Compound & Space group & System & Theory & Remark & Result \\
\hline
GaN(0001) with a 3/4 ratio of F to top-layer Ga, after replacement of 5.7 N per nm² with 3 F per N & - & reaction N(surface) + 3 HF(g) → 3 F(surface) + NH3(g), 1.05 nm² cell & HSE06//r²SCAN+rVV10 & not checked against measurements; a rebuilt layer, which a real surface needn't reach; the polar slab has an unscreened field & average reaction energy from zero to this coverage -2.05 eV; avg. reaction energy, initial coverage 3.8 nm⁻², final coverage as stated -1.70 eV \\
diamond-cubic Ge & - & vanadium on a lattice site, at the measured lattice, charge -1, spin 1, about Td symmetry, nucleus: V with 4 Ge at 2.46 to 2.47 Å, part of the defect and with the most spin & r²SCAN on HSE06 geometries & transition-metal guests' couplings missed their lab check; the orbital term is left out, and may be large & isotropic ⁵¹V hyperfine coupling constant 46.7 MHz; ⁵¹V anisotropic hyperfine coupling constant b (A$_∥$ = A$_{iso}$ + 2b) 0.00 MHz \\
the reaction AlH(iPr-amd)* → Al(iPr-amd)* + H* on Al-terminated Ni2Al3(10-11) & - & iPr-amd: N,N'-diisopropylacetamidinate & RPBE//rev-vdW-DF2 & the top lies below the separated reactants or products & transition-state energy relative to the adsorbed reactant -0.11 eV \\
unsupported ($\bar{2}$01) thin film of β-phase (C2/m) Ga$_2$O$_3$ with a thickness of 6 cation layers & - & indexed on a 12.2 × 3.0 × 5.8 Å cell, 2×1 cell, with 2 × (O added as a peroxide) on each face per 45 Å² cell & r²SCAN+rVV10 & not checked against measurements; the k-mesh can miss a band edge & ionization energy averaged over both surfaces 7.28 eV; average electron affinity (EA) of the top and bottom surfaces 6.75 eV; computed bandgap (counting any surface states) 0.54 eV \\
amorphous mixed oxide of indium, gallium and zinc in the atomic proportions 1:4:1 & - & O atom (bonded to 2 Ga and 2 Zn; 2.94 Å from the defect) at an O vacancy (charge 0; the missing O was bonded to 1 In, 2 Ga and 1 Zn; nearest metals Ga at 1.5 Å, Zn at 1.8 Å, In at 2.3 Å, Ga at 2.8 Å and Zn at 3.1 Å) & r2SCAN & not checked against measurements; a learned potential made the glass; with the core hole its sign may differ & O 1s binding energy shift in the initial-state approximation, relative to the O mean in the pristine film -0.37 eV; initial-state O 1s core-level binding energy shift relative to the same atom in the defect-free structure 0.02 eV \\
metathesis reaction SiBr$_4$ + SiH$_2$I$_2$ → SiBr$_3$I + SiH$_2$BrI in the gas phase & - & - & ωB97X-D3(BJ) & - & length of the reacting Si–Br bond in the first reactant 2.18 Å; first-reactant Mayer bond order for the Si–Br bond that undergoes reaction 1.26; atomic charge of Si in the first reactant from Hirshfeld population analysis 0.25 e; reacting Si-I bond distance in reactant 2 2.41 Å; Mayer bond order in reactant 2 of the Si–I bond involved in the reaction 1.18; Hirshfeld charge on Si in the second reactant 0.24 e \\
clean Si(100)-p(2×2) with buckled dimers & - & N atom (bonded to H, C and Si, and to Si of the surface) of intact adsorbed SiH2(NHtBu)2, coverage 0.42 per nm² & r²SCAN ΔSCF on r²SCAN+rVV10 geometries & not checked against measurements; at best metastable, as a reacted form is lower & core-level N 1s binding-energy shift (relative to N bonded to H, C and Si in gaseous SiH2(NHtBu)2) 1.15 eV; initial-state part of the N 1s shift (relative to N bonded to H, C and Si in gaseous SiH2(NHtBu)2) 3.36 eV; final-state (screening) part of the N 1s shift (relative to N bonded to H, C and Si in gaseous SiH2(NHtBu)2) -2.21 eV \\
free sheet of graphene & - & one impact of a neutral 25 eV Xe atom, incident along the normal, on a line that passes 1.10 Å from C at the top and 1.11 Å from C at the top, slab at 0 K, at the moment of the greatest force on the projectile & r²SCAN+rVV10 on r²SCAN geometries & not checked against measurements; one trajectory, not a mean & potential energy referenced to the undisturbed surface and a distant projectile 9.60 eV \\
P21/c monoclinic phase of HfO$_2$ with Ca dopants on 3.12% of cation sites and Ta co-dopants on 6.25% & - & stress-free, one quasi-random Hf29Ta2CaO64 cell & HSE06 on r²SCAN+rVV10 geometries & not checked against measurements & computed bandgap (counting any defect levels) 5.27 eV \\
Si$_{0.5}$Ge$_{0.5}$(100)-(2×1) with one H on each dimer atom, then H replaced by F at 4.9 per nm² & - & recoil ejection of SiF2 from the surface, kick along the outward normal to the group SiF2 as a whole, which has 2 Si-Si bonds to the surface and whose Si lies 3.01 Å below the highest atom, 1.22 nm² cell at 0 K & r²SCAN molecular dynamics & not checked against measurements & residual outward E$_{trans}$ of escaped SiF$_2$ (est., E$_{recoil}$ = 5.502 eV) 0.08 eV \\
gas-phase reaction SiHF(CH$_3$)$_2$ + HF → SiHF$_2$CH$_3$ + CH$_4$ & - & - & ωB97M-V//ωB97X-D3(BJ) & - & Δ$_r$H(298 K) -151.3 kJ/mol; molar Gibbs energy change on reaction at 100 °C and a pressure of 1 bar -149.6 kJ/mol; molar Gibbs energy change on reaction at 200 °C and a pressure of 1 bar -148.7 kJ/mol; molar Gibbs energy change on reaction at 300 °C and a pressure of 1 bar -147.7 kJ/mol; molar Gibbs energy change on reaction at 400 °C and a pressure of 1 bar -146.4 kJ/mol \\
lone Co adatom on bare wurtzite ZnO(10$\bar{1}$0) & - & - & transition-state theory on PBEsol with r²SCAN+rVV10's prefactor & the same calculation in r2SCAN+rVV10 missed its lab check on barriers; functionals disagree on its spin & jump rate per path in the next-easiest direction after the easiest at 25 °C 5.9e-18 s⁻¹; jump rate per path in the next-easiest direction after the easiest at 100 °C 6e-12 s⁻¹; jump rate per path in the next-easiest direction after the easiest at 250 °C 4.2e-05 s⁻¹; jump rate per path in the next-easiest direction after the easiest at 400 °C 0.26 s⁻¹ \\
clean Rh(111) surface & - & surface Rh atom (bonded to 9 Rh, and to C and Hf of the adsorbate; 0.3 Å above the adsorbate-free surface's top heavy atom) beside intact adsorbed HfCp(NMe2)3, coverage 1.01 per nm² & r²SCAN on r²SCAN+rVV10 geometries & partly dissociated, with a bond stretched by over 18% & Bader atomic charge q(Rh) in the electronic ground state -0.16 e; atoms-in-molecules (AIM) charge on Rh with the core vacancy present and its charge counted -0.23 e \\
cubic AlRh & Pm$\bar{3}$m, no. 221 & vacancy-mediated migration of manganese, on Al's site, paired with a vacancy of Al & optB86b-vdW on r²SCAN geometries & not checked against measurements; activation energies built on it missed their lab check & activation energy for migration in three dimensions 2.54 eV; maximum saddle-point energy of the dopant-moving jumps, with the lowest dopant–vacancy pair as zero 2.54 eV \\
amorphous mixed oxide of indium, gallium and zinc in the atomic proportions 5:1:6 & - & In atom (neighbours O at 2.02, 2.05, 2.06, 2.22 and 2.30 Å; nearest metal Zn at 2.84 Å; 3.43 Å from the defect) at an O vacancy (charge +2; the missing O was bonded to 2 In and 2 Zn; nearest metals In at 2.2 Å, Zn at 2.5 Å, Zn at 2.5 Å, Zn at 2.9 Å and Zn at 3.2 Å) & LAK on r²SCAN geometries & such values missed their lab check, which had only other elements; a learned potential made the glass; includes a lasting rearrangement of the glass & ¹¹⁵In quadrupolar coupling constant C_Q 250 MHz; η (EFG) 0.39 \\
clean Mo(110) surface & - & band of the symmetric Si-C stretch of CH3 bonded to Mo and Si (one mode per cell) at the reacting site after the step SiMe3(NMe2) → SiMe3* + NMe2*, 1.1 nm² cell & PBEsol & not checked against measurements; the product may have lower forms & infrared band strength per cell for out-of-plane polarisation 2.6 km/mol \\
aqueous conversion of [Ga(C7H4O3)(H2O)4]⁺ (octahedral, singlet, ligand bound by 1 carboxyl O and 1 phenolic O) to [Ga(C7H5O3)(OH)(H2O)2]⁺ (trigonal bipyramidal, singlet, ligand bound by 1 carboxyl O and 1 phenolic O, protonated at carboxyl O) & - & balanced by liquid water; ligand, in any protonation state: salicylate & PBE0-D3(BJ)/SMD//B3LYP-D4 with no outer waters & not checked against measurements & standard free energy change ΔG° at 25 °C 10.3 kJ/mol \\
sapphire (Al$_2$O$_3$) & - & nitrogen incorporated on the oxygen sublattice complexed with zinc incorporated on the aluminum sublattice (N$_\text{O}$–Zn$_\text{Al}$), charge +1, spin 1/2, about C1 symmetry, nucleus: Al with 5 O at 1.85 to 1.96 Å and 1 N at 1.94 Å, 1.94 Å from the atom with the most spin & DD-PBE0 on HSE06 geometries & this charge is never the stable one; the isotropic part lacks core polarization & isotropic hyperfine parameter a for ²⁷Al -16.9 MHz; ²⁷Al anisotropic hyperfine constant b (A∥ = a + 2b) 1.92 MHz \\
SiO$_2$/Si$_3$N$_4$ stack & - & O atom (bonded to 1 Si at 1.64 Å and 1 As at 1.83 Å with an angle of 110°; bonded to the added As; 0.9 Å into the amorphous Si3N4 from the interface) at a Si dangling bond (backed by two N and one O) with As in place of the Si (charge -1; spin moment 1 μB; 0.1 Å into the amorphous Si3N4 from the interface) in a stack & PBEsol ΔSCF on HSE06 geometries & atoms' shifts narrowly missed their lab check; one small model of the interface; the mean of any spin-split line & O 1s core-level shift relative to the same atom in the defect-free structure -1.49 eV \\
amorphous Si$_3$N$_4$ surface terminated with 4.3 NH$_2$ and 4.3 NH per nm² & - & etch step (*N)3Si(NH2) + HF(g) + HF(g) → (*N)3SiF + HF(g) + NH3(g) (HF replacing NH2, with a second HF as the proton's relay), at the Si that starts bonded to N at 1.72, N at 1.75, N at 1.77 and N at 1.77 Å, whose 1.72 Å bond breaks, 1.16 nm² cell & r²SCAN+rVV10 & a proton is already shared or passed in the adsorbed state; one patch of a glass that a learned potential made; one site of one small amorphous model; the surface is metastable, as it has a lower form & ZPE contribution to E$_{coads}$ of both molecules before reaction 0.19 eV \\
HfZrO4 & P-1 & Er on Zr's site, an ordered alloy & DD-RSH-CAM & - & r$_{min}$(Er–O), charge state q = +1 2.17 Å; off-centre displacement of the Er atom at charge +1 0.20 Å; r$_{min}$(Er–O), charge state q = -1 2.17 Å; off-centre displacement of the Er atom at charge -1 0.04 Å \\
a-In-Ga-O (cation ratio In:Ga = 2:1) & - & O atom (bonded to 4 In; to 3 In without the defect; 3.35 Å from the defect) at an O vacancy (charge +2; the missing O was bonded to 2 In and 1 Ga; nearest metals Ga at 2.0 Å, In at 2.3 Å, In at 2.5 Å, Ga at 2.7 Å and In at 3.0 Å) & r2SCAN & such values missed their lab check; a learned potential made the glass & ¹⁷O quadrupole coupling C_Q (eQV_zz/h) 3.11 MHz; η (EFG) 0.47 \\
Ta2AlC & P63/mmc & interstitial Zn & RPBE on r²SCAN geometries & not checked against measurements & dissolution energy of Zn, referenced to bulk Zn 1.59 eV \\
gas-phase silylation Ni(CH2CHCH2)Cp + Si2Cl6 → Ni(SiCl3)Cp + SiCl3CH2CHCH2 & - & - & r²SCAN-D4//ωB97X-D3(BJ) & not checked against measurements; a far lower saddle may exist & enthalpy change at 298 K from the separated reactants to the singlet activated complex of step 2 of 2 36.9 kJ/mol \\